DFT results

r²SCAN run on Rb2SeOF4 (Cmcm, No. 63) finished: hole mass (along a) = 8.5 m_e, hole mass (along c) = 16 m_e
r2SCAN+rVV10 run on Ag2SnTeS2 (Imm2) finished: hole mass (along a) = 0.20 m_e, hole mass (along c) = 0.72 m_e, hole mass (along b) = 17 m_e
r2SCAN+rVV10 run on Nb2OF8 (P2/c, No. 13) finished: hole mass (along b) = 19 m_e, hole mass (at 22° from [101]) = 40 m_e
r²SCAN run on BaH(OH) (P4/nmm) finished: hole mass (in the ab plane) = 5.1 m_e, hole mass (along c) = 8.0 m_e
r2SCAN+rVV10 run on C12H16K2MgN12O16 (C2/m, No. 12) finished: hole mass (at 9° from a) = 7.4 m_e
r2SCAN+rVV10 run on BaSe2 (C2/m) finished: hole mass (at 9° from c) = 0.13 m_e, hole mass (at 9° from the normal to the bc plane) = 0.71 m_e, hole mass (along b) = 1.3 m_e
r2SCAN+rVV10 run on C14H12CoN4O5 (C2/m) finished: hole mass (along b) = 4.2 m_e
r²SCAN run on KSr2NbO5 (Immm) finished: hole mass (along b) = 1.4 m_e, hole mass (along c) = 12 m_e, hole mass (along a) = 17 m_e
r²SCAN run on CsTl2Cu2F7 (Immm) finished: hole mass (along b) = 0.92 m_e, hole mass (along a) = 2.6 m_e
r2SCAN+rVV10 run on RbLiThSe3 (Cmcm, No. 63) finished: hole mass (along a) = 1.4 m_e, hole mass (along b) = 2.4 m_e, hole mass (along c) = 2.7 m_e
r2SCAN+rVV10 run on C7H12N2O2 (P-1) finished: hole mass (along [1−1−1]) = 1.1 m_e, hole mass (at 18° from [01−1]) = 3.7 m_e, hole mass (at 26° from the normal to the bc plane) = 46 m_e
r²SCAN run on AgAuHF6 (P1, No. 1) finished: hole mass (at 17° from [101]) = 4.2 m_e, hole mass (at 8° from [11−1]) = 8.9 m_e, hole mass (at 25° from [1−10]) = 22 m_e
r2SCAN+rVV10 run on Rb2ThS3 (C2/m) finished: hole mass (at 14° from a) = 1.4 m_e, hole mass (along b) = 2.4 m_e, hole mass (at 14° from the normal to the ab plane) = 7.7 m_e
r2SCAN+U run on Ca2NiRhO6 (P21/c) finished: hole mass (at 20° from [101]) = 5.3 m_e, hole mass (along b) = 15 m_e, hole mass (at 15° from [10−1]) = 31 m_e
r2SCAN+rVV10 run on Cs2NaBAs2 (C2/m, No. 12) finished: hole mass (along b) = 1.7 m_e, hole mass (at 5° from c) = 2.1 m_e, hole mass (at 5° from the normal to the bc plane) = 7.7 m_e
r²SCAN run on Li2LaNpO2Se2 (P4mm, No. 99) finished: hole mass (in the ab plane) = 25 m_e, hole mass (along c) = 19 m_e
r2SCAN+U run on FrCoVF6 (C2/m, No. 12) finished: hole mass (along c) = 2.0 m_e
r2SCAN+rVV10 run on CsCaScBr6 (P312, No. 149) finished: hole mass (in the ab plane) = 4.4 m_e, hole mass (along c) = 25 m_e
r²SCAN run on Ca4Ru2O9 (P2_1/c, No. 14) finished: hole mass (along c) = 3.5 m_e, hole mass (along b) = 4.2 m_e, hole mass (along a) = 32 m_e
r2SCAN+U run on CoMnB2O5 (P-1, No. 2) finished: hole mass (at 2° from a) = 2.4 m_e, hole mass (at 14° from c) = 37 m_e
r²SCAN run on RbTmMo2O8 (C2/c) finished: hole mass (at 19° from [101]) = 2.5 m_e, hole mass (at 5° from [10−1]) = 4.3 m_e, hole mass (along b) = 38 m_e
r²SCAN run on K2IrAgH6 (P-3m1, No. 164) finished: hole mass (in the ab plane) = 24 m_e, hole mass (along c) = 8.3 m_e
r2SCAN+rVV10 run on C11H17Br2N3Zn (P-1, No. 2) finished: hole mass (at 18° from [110]) = 6.9 m_e, hole mass (at 12° from a) = 17 m_e
r2SCAN+rVV10 run on Fr2CdS2 (Ibam, No. 72) finished: hole mass (along c) = 2.7 m_e, hole mass (along a) = 2.9 m_e, hole mass (along b) = 8.1 m_e
r²SCAN run on Yb2HfH8 (Imm2, No. 44) finished: hole mass (along c) = 4.2 m_e, hole mass (along a) = 4.8 m_e, hole mass (along b) = 10 m_e
r²SCAN run on CsK3Bi2O5 (Cm, No. 8) finished: hole mass (at 5° from a) = 1.7 m_e, hole mass (along b) = 5.8 m_e, hole mass (at 5° from the normal to the ab plane) = 14 m_e
r²SCAN run on LiAgPuF6 (P-31c, No. 163) finished: hole mass (in the ab plane) = 21 m_e, hole mass (along c) = 9.7 m_e
r2SCAN+rVV10 run on C14H18MgO6 (P2_1/c, No. 14) finished: hole mass (along b) = 1.9 m_e, hole mass (at 2° from c) = 6.5 m_e
r2SCAN+rVV10 run on C3HClS3 (P2_1/c, No. 14) finished: hole mass (along b) = 2.8 m_e, hole mass (at 15° from [10−1]) = 5.0 m_e, hole mass (at 31° from the normal to the bc plane) = 12 m_e
r²SCAN run on Cr4Se3S3 (R3) finished: hole mass (in the ab plane) = 0.89 m_e, hole mass (along c) = 0.70 m_e
r²SCAN run on K3Ag3ZnF8 (R-3m, No. 166) finished: hole mass (in the ab plane) = 26 m_e, hole mass (along c) = 49 m_e
r2SCAN+U run on AcCoF6 (C2/m) finished: hole mass (along b) = 14 m_e, hole mass (at 12° from [10−1]) = 17 m_e, hole mass (along [101]) = 32 m_e